Al2InN3 in No. 156, -3% uniaxial strain parallel to [0001] by PBEsol+D3(BJ) → volume 12 Å³ per atom
B11 AuTi by PBEsol+DMFT → largest screened d-shell local moment in the paramagnetic phase 0.089 Bohr magnetons, largest equal-time local magnetic moment of any d shell 1.658 Bohr magnetons, quasiparticle mass enhancement 1.154
GaAgO2 in No. 12 by GGA-PBEsol → Debye temperature from elastic constants 379.7 K, elastic stiffness coefficient c11 245.7 GPa, elastic stiffness coefficient c12 90.65 GPa, elastic stiffness coefficient c13 85.14 GPa, elastic stiffness coefficient c33 441.2 GPa, elastic stiffness coefficient c44 15.62 GPa
InSbS3 in No. 12, (100) plane strained biaxially by -0.5% by DFT-LDA → volume 23 Å³ per atom
Ge2C in I-4m2 by MACE-MPA-0 (machine-learned potential) → volume 15 Å³ per atom
omega-phase Nb by DFT-LDA (remark: without LO-TO splitting) → ω_max(Γ) 203 cm^-1
PdNb in No. 51 by DFT-LDA → formation energy per atom -0.3 eV atom⁻¹
LiN3 in No. 166 by GGA-PBEsol → static k value 9
TaAgCo2 in P4/mmm, on the lattice of TaAgAl2 by HISS+SOC → average DOS within approximately ±0.2 eV of the Fermi level 0.449 states/eV per atom, average Fermi velocity 3.912 10⁵ m/s
Ir2VTaO8 in No. 71, (001) plane strained biaxially by -0.5% by HISS → average DOS within approximately ±0.4 eV of the Fermi level 0.097 states/eV per atom, highest spin moment of any atom 0.990 Bohr magnetons, strain energy 1.326 meV atom⁻¹, mean in-plane normal stress in the tension-positive convention -4.103 GPa
SrNa2SiO4 in No. 121 by GW (G0W0 from HSE06) → calculated electronic band gap 7.1 eV
PbMgCs2Cl6 in No. 225 by r²SCAN → calculated electronic band gap 4.3 eV